Computed values

ZnGa₂As₂ (zinc gallium arsenide) in #160; r²SCAN+rVV10; formation energy -0.29 eV/atom
ZrSi₆ (zirconium silicide) in #63; r²SCAN; volume 19.4 Å³/atom
Fe₂NiPdAl₄ intermetallic in #123; r²SCAN+rVV10; energy above competing phases 33 meV/atom
Cd₆GaCr₁₆GeAsS₃₁ in #8; r²SCAN; formation energy -0.95 eV/atom
AlTi₃N₅ (aluminum titanium nitride) in #194; r²SCAN; formation energy -1.50 eV/atom
BaSi2As2 in P42mc; r²SCAN; magnetic moment 0.00 μB/atom
MoMn₅C₃ (molybdenum manganese carbide) in #8; r²SCAN; calculated band gap 0.00 eV
Na2BeO2 in P21/c, (001) surface; r²SCAN; surface energy 0.72 J/m2
Fe₂₄AsSe₃S₂₀ in #35; r²SCAN; density 3.98 g/cm³; states at Fermi level 0.23 per eV per atom
FeHfZrS₅ (iron hafnium zirconium sulfide) in #11; r²SCAN+rVV10; density 4.53 g/cm³; energy above competing phases 22 meV/atom; cohesive energy 5.58 eV/atom
PrEuTiO4 in Pca21; r²SCAN+U (remark: 4f moments left out; the magnetic order is undecided); magnetic moment 1.14 μB/atom
Fe2MoO6 in R3m; LDA+U, by the generalised Bloch theorem; period of the spin spiral, by the generalised Bloch theorem 10 Å
BiVSiO₆ in #188; r²SCAN+rVV10; magnetic moment 0.00 μB/atom
Cs₂NiFeO₄ (cesium nickel iron oxide) in #4; r²SCAN+U; magnetic moment 0.00 μB/atom
SrY₂S₂F₄ in #139; r²SCAN; bulk modulus 102 GPa
PtGeF₈ in #15, no spin; r²SCAN+rVV10; calculated least direct gap 2.27 eV
TaVSbTe₆ in #2; r²SCAN+rVV10 (remark: the magnetic order is undecided); magnetic moment 0.00 μB/atom
VSCl (311) in #216; r²SCAN+rVV10; surface energy 0.56 J/m2
ZnAlAsTe in R3m; HSE06; calculated band gap 1.88 eV
Mg₃Co₄Ge₃ (magnesium cobalt germanide) in #123; r²SCAN; largest atomic moment 0.84 μB; magnetisation 0.00 T; size of the spin polarisation at Fermi level 0.00 %; lead of parallel spins over the best other order -10 meV per magnetic atom
Bi₂NiSiS₆ in #2; r²SCAN+rVV10; formation energy -0.46 eV/atom
Fe₂PdS₄ (iron palladium sulfide) in #2; r²SCAN+rVV10; volume 21.4 Å³/atom
LiMg₈Mn₂ScV₃O₁₅ in #8; HSE06; calculated band gap 3.19 eV
CoGaAl intermetallic in #9; r²SCAN; density 6.81 g/cm³; energy above competing phases 163 meV/atom; cohesive energy 3.91 eV/atom; states at Fermi level 0.37 per eV per atom